Computed values

## lutetium monosilicide [Cmcm, orthorhombic], at stoichiometry
PBEsol + transition-state theory with r2SCAN vibrations results
remark: the same calculation in r2SCAN missed its lab check on diffusion in compounds; a lower path may exist
E_a of Lu net-transport diffusivity (not tracer) at 300 °C, ∥ c: 4.51 eV
log₁₀ of the c-axis Lu diffusivity for net mass transport (not the tracer diffusivity) in cm²/s at 100 °C: -61.8
log₁₀ of the c-axis Lu diffusivity for net mass transport (not the tracer diffusivity) in cm²/s at 300 °C: -40.5
log₁₀ of the c-axis Lu diffusivity for net mass transport (not the tracer diffusivity) in cm²/s at 400 °C: -34.6

## free-standing 2H-phase MoS₂ monolayer with one S atom replaced by N₂
rev-vdW-DF2 results
charge state with the lowest formation energy at midgap E_F: 0.00 e

## tetragonal P42/nmc Hf₀.₅Zr₀.₅O₂ with Ba substituting 3.12% of the cation sites and charge-compensating vacancies on 1.56% of the O sites, zero stress, one Zr₁₆Hf₁₅BaO₆₃ special quasirandom structure (SQS)
HSE06 on r2SCAN+rVV10 geometries results
remark: not checked against measurements; the tetragonal cell is distorted, and is tetragonal only on average
calculated bandgap energy (counting any defect levels): 5.59 eV

## a-SiCN:H (39 at.% H, Si₃₆N₂₂C₂₈H₅₄), one Ar atom, at the bottleneck in one periodic cell, closest contact 2.21 Å between Ar of the gas and H of the glass, opening centred 2.05 Å from the nearest atom of the undisturbed structure
transition-state theory on r2SCAN+rVV10 results
remark: not checked against measurements; the glass is a bond-switching model; uncertain by an order of magnitude or more; a real film may be far more permeable
log_10 of the 25 °C dilute-gas permeability through that cell, expressed in mol s⁻¹ m⁻¹ Pa⁻¹: -24.5
log_10 of the 200 °C dilute-gas permeability through that cell, expressed in mol s⁻¹ m⁻¹ Pa⁻¹: -20.6
log_10 of the 400 °C dilute-gas permeability through that cell, expressed in mol s⁻¹ m⁻¹ Pa⁻¹: -18.7